{"compound": "triclinic C10H16N2O2", "space_group": "P-1, no. 2", "system": "at 1 GPa", "method": "vdW-DF2", "remark": "doubtful", "me* [m₀]": 2.39}
{"compound": "cubic Na3TeF", "space_group": "Pm-3m, no. 221", "system": "biaxial ε∥ = +1%, (001) plane", "method": "revTPSS", "me* [m₀]": 0.24}
{"compound": "monoclinic C5H10N2Te2", "space_group": "C2/c, no. 15", "method": "LDA", "remark": "doubtful", "me* [m₀]": 2.38}
{"compound": "monoclinic BaPd2S4", "space_group": "P21/m, no. 11", "system": "biaxial ε∥ = +0.8%, (001) plane", "method": "PBEsol", "me* [m₀]": 1.08}
{"compound": "trigonal BaMgAg2P2O8", "space_group": "P-3, no. 147", "method": "LDA", "me* [m₀]": 0.43}
{"compound": "C22H24S2", "space_group": "P-1", "system": "at 0.5 GPa", "method": "LDA", "remark": "doubtful", "me* [m₀]": 5.95}
{"compound": "monoclinic BaHfSb2O8", "space_group": "C2/m, no. 12", "method": "LDA", "me* [m₀]": 0.45}
{"compound": "orthorhombic Li2InBS4", "space_group": "Aem2, no. 39", "method": "r2SCAN", "me* [m₀]": 0.45}